DFT results

RuO₃ on Ru(0001) with 9.8 preadsorbed O atoms per nm², periodic surface cell of 1.02 square nanometres by rev-vdW-DF2 → shortest bond from adsorbate Ru to surface Ru 2.60 Å, minimum bond length from adsorbed-species oxygen to surface ruthenium 2.01 Å, d_Ru–O of the adsorbed species 1.81 Å